First-principles data

formula	space group	system	functional	work function Φ [eV]	expt.
HfZr2FeCu2Al3 (011)	Amm2	Cu-terminated, with Zr beneath	r2SCAN meta-GGA	3.93	-
beta-V3S (100)	-	V-terminated, with V2S beneath	r2SCAN meta-GGA	3.51	-
Zr2Ni7 (110)	C2/m	Zr-terminated, with Ni and Ni beneath	r2SCAN meta-GGA	3.05	-
ScRh3Si7 (11-23)	R-3c	Sc-terminated, with Si beneath	r2SCAN meta-GGA	4.03	-
α-Ti2Se (010)	-	Ti-terminated, with TiSe beneath	r2SCAN meta-GGA	3.93	-
Bi2Ge3Te6 (01-15)	R3m	terminated by half a plane of Ge, with Te, Te, Bi and Ge beneath	r²SCAN+rVV10	4.62	-
Sr21In8Pb7 (111)	Fm-3m	Sr-terminated, with In beneath	r2SCAN meta-GGA	2.95	-
L21 YCu2In (110)	-	YCu2In-terminated, with YCu2In beneath	r2SCAN meta-GGA	3.62	-
CsCl-type indium monotelluride (210)	-	terminated by half a plane of Te, with In beneath	r²SCAN+rVV10	5.01	-
La3Au4Ge4 (100)	Immm	La3Au4Ge4-terminated, with La3Au4Ge4 beneath	r2SCAN meta-GGA	3.80	-
vanadium dioxide(R)	-	(110)-oriented surface, O-terminated, with V2O2 beneath	r2SCAN meta-GGA	5.76	VO2 (P21/c): work function = 4.81 eV
BaPdSn3 (101)	I4mm	terminated by half a plane of Ba, with Sn and Sn beneath	r2SCAN meta-GGA	2.80	-
Ba5SrAu5 (101)	C2/m	Ba5SrAu5-terminated, with Ba5SrAu5 beneath	r2SCAN meta-GGA	2.41	-
Sc5Ga3 (010)	C2/m	Sc2Ga2-terminated, with 2 Sc beneath	r2SCAN meta-GGA	3.62	-
Nb6Co16Si7	Fm-3m	(110) surface, ending in 2 Co over 2 Nb	r2SCAN meta-GGA	4.45	-
Cu3O2 (01-12)	R-3m	O-terminated, with 2 Cu beneath	r2SCAN meta-GGA	5.69	-
Ti7MoN8 (100)	Fm-3m	Ti4N4-terminated, with Ti3MoN4 beneath	r2SCAN meta-GGA	2.90	-
CoPd2Pt (101)	P4mm	Pd-terminated, with Pd and Pt beneath	r2SCAN meta-GGA	4.85	-
Dy2CoGa8	P4/mmm	(101) surface, ending in Ga over Ga and Dy	r2SCAN meta-GGA	4.05	-
SrSi6 (110)	Cmcm	terminated by 2 Si, with Sr beneath	r2SCAN meta-GGA	3.64	-
Ti4VRh3	I4/mmm	(100) surface, ending in Ti4VRh3 over Ti4VRh3	r2SCAN meta-GGA	4.43	-
LaNi2Al3	Cmcm	(100) surface, ending in LaAl over NiAl	r2SCAN meta-GGA	3.26	-
MnPt2Cu (111)	P4/mmm	MnPt2Cu-terminated, with MnPt2Cu beneath	r2SCAN meta-GGA	4.97	-
La5Sn2O12	C2/m	(11-2) surface, ending in SnO4 over O and 5 La	r2SCAN meta-GGA	5.23	-
yttrium platinum antimonide (YPtSb)	F-43m	(100)-oriented surface, terminated by half a plane of Pt, with YSb beneath	r2SCAN meta-GGA	3.73	-
Sr2As (101)	I4/mmm	Sr-terminated, with As beneath	r²SCAN+rVV10	2.62	-
Ca2NiZn (10-1)	P21/m	terminated by 2 Ca, with Zn beneath	r2SCAN meta-GGA	2.41	-
Ba3Zn4Ge4 (100)	Immm	Ba3Zn4Ge4-terminated, with Ba3Zn4Ge4 beneath	r2SCAN meta-GGA	3.11	-
Ta3Ga2 (211)	P4/mbm	Ta-terminated, with 2 Ga beneath	r2SCAN meta-GGA	4.58	-
YMgCu4	F-43m	(111) surface, ending in half a plane of Mg over Cu	r2SCAN meta-GGA	3.89	-
lacunar spinel GaNb4S8 (110)	-	terminated by 2 S, with Nb beneath	r2SCAN meta-GGA	4.82	-
Nb4Fe2N (111)	Fd-3m	terminated by 3 Nb, with NbN3 beneath	r2SCAN meta-GGA	3.69	-